DFT-r2SCAN predicts that BaSrGa$_{2}$Al$_{2}$ (P4mm) has a CIE L* of 81, a CIELAB a* (+ red, − green) of -3, a CIELAB b* of 4 and a CIELAB chroma of 5. DFT-r2SCAN predicts that Sc$_{8}$As$_{3}$PS$_{3}$ (R-3m) has a CIE L* of 61, a CIELAB a* (+ red, − green) of 1, a CIELAB b* of -6 and a CIELAB chroma of 6. DFT-r2SCAN predicts that Mo2Co3Ga (P63/mmc) has a CIE L* of 82, a CIELAB a* (+ red, − green) of -2, a CIELAB b* of 3 and a CIELAB chroma of 3. DFT-r2SCAN predicts that SrPdAs (P63/mmc) has a CIE L* of 73, a CIELAB a* (+ red, − green) of 1, a CIELAB b* of 6 and a CIELAB chroma of 6. DFT-r2SCAN predicts that Ti$_{2}$Pd$_{8}$Sb (C2/m) has a CIE L* of 80, a CIELAB a* (+ red, − green) of 0.00, a CIELAB b* of -1 and a CIELAB chroma of 1. DFT-r2SCAN gives Hf$_{4}$GeC$_{2}$As (P-6m2) a CIE L* of 76, a CIELAB a* (+ red, − green) of 4, a CIELAB b* of 3 and a CIELAB chroma of 5. DFT-r2SCAN predicts that ZrRhPtIn (I-4m2) has a CIE L* of 79, a CIELAB a* (+ red, − green) of -2, a CIELAB b* of 4 and a CIELAB chroma of 4. DFT-r2SCAN gives AgAuZn$_{6}$ (R-3) a CIE L* of 86, a CIELAB a* (+ red, − green) of -2, a CIELAB b* of -2 and a CIELAB chroma of 3.